Computed values

At the PBEsol on HSE06 geometries level, a complex of Hf incorporated on the Ge sublattice and Si incorporated on the Ge sublattice (HfGe–SiGe) in α-quartz GeO2 [#152] (charge +1, spin 1/2, about C1 symmetry, nucleus: Ge with 4 O at 1.73 to 1.74 Å, 4.4 Å from the atom with the most spin) (remark: HSE06, which gave the structure, may spread the hole too far) shows an e²qQ/h of ⁷³Ge of 8.27 MHz and a spin-up minus spin-down electron count in the atom's Voronoi cell of -0.001 electrons.

According to r2SCAN+rVV10 with HSE06 band edges, Ca incorporated on the Mo sublattice (CaMo) in 2H-MoSe2 (Δμ_i = 0 for all elements, relative to the elemental phases) (remark: not checked against measurements) has an E_form (E_F at midgap) of 1.63 eV and a most stable charge state with the Fermi level at midgap of -1 e.